tetragonal BiThTe in P4/nmm, tetragonal
functional: r2SCAN+rVV10
λ_dip (reflectance): 720 nm
reflectance R(λ_dip): 33 %

NaCeSeS in R3m
functional: r2SCAN+rVV10
valence band effective density of states N_v at 300 K: 2.6e+21 per cm³
energy offset ΔE to the next same-spin valence band: 1.83 eV
absolute VBM↑–VBM↓ separation: 1.79 eV

monoclinic C9H15NO in P2_1, monoclinic
functional: r2SCAN+rVV10
splitting of the top two valence bands: 0.02 eV

cubic Pu3BiH3 in Pm-3n, cubic
functional: r2SCAN
Im ε_inter at ħω = 3 eV: 11
Im ε_inter at ħω = 5 eV: 8.7

cubic Zn4OS3 in P-43m, cubic
functional: r2SCAN
rate of change of the band gap with pressure: 19.5 meV/GPa
calculated dE_g/d ln V: -1.78 eV
calculated logarithmic volume derivative of the minimum direct bandgap: -1.78 eV
incompressibility K: 91.2 GPa

CeClF2 in Cmcm
functional: r2SCAN+U
density of states effective mass for electrons: 11 m_0
effective conduction band density of states (300 K): 9.4e+20 per cm³
CB1–CB2 separation within the CBM spin channel: 0.00 eV
opposite-spin CB edge relative to the overall CB minimum: 0.89 eV
hole effective mass m_h*: 42 m_0
valence-band density-of-states effective mass: 20 m_0

CaTcCl6 in C2/m
functional: r2SCAN+rVV10
electron band mass: 8.50 m_0

trigonal FeCo2 in P-3m1, trigonal
functional: r2SCAN
unscreened Drude plasma energy: 7.45 eV
lowest-energy plasmon: 8.78 eV
plasmonic figure of merit −ε′/ε″ at 633 nm: 0.16
α_s (opaque sample): 34 %
daylight transmittance of a 10 nm film: 27 %
hyperbolic bandwidth: 0.00 eV

triclinic Ag2B4O7 in P-1, triclinic
functional: r2SCAN
volume per atom: 10.5 Å3/atom

La3Pt7Ga4 in C2/m
functional: r2SCAN
real permittivity ε′ at 633 nm: 1.1
ε″(633 nm): 19

Hf2ON2 in I4/mmm
functional: r2SCAN shifted to the HSE06 gap
RI (long-wavelength limit): 2.18
electronic dielectric constant: 4.75
index of refraction at 589 nm: 2.27
optical birefringence (λ → ∞): 0.248
589 nm birefringence: 0.319
Abbe number (ν_d): 17

orthorhombic Sc3NSe in Cmcm, orthorhombic
functional: r2SCAN
mean Bader charge on scandium atoms: 1.38 e
mean Bader charge on nitrogen atoms: -2.08 e
mean Bader charge on selenium atoms: -1.77 e

monoclinic Ba8In2Sn in C2/m, monoclinic
functional: r2SCAN
modulus of elasticity in shear: 9.0 GPa
Young's modulus of elasticity: 22.5 GPa
lateral contraction ratio ν: 0.25
calculated density: 4.65 g/cm3
incompressibility K: 14.1 GPa
universal elastic anisotropy index: 0.80

TiFeB3 in Cmcm
functional: r2SCAN
formation energy from the elements: -0.73 eV/atom

KYbSiS4 in P21
functional: r2SCAN
absolute value of the spin moment μ_S at the Yb site (SOC included): 0.65 μB

orthorhombic Cu2Au3Al in Cmmm, orthorhombic
functional: r2SCAN
λ_dip (reflectance): 460 nm
reflectance R(λ_dip): 50 %